First-principles data

LDA run on trigonal Sn₃TiC₄ (P3m1) finished: ΔHf = 0.60 eV atom⁻¹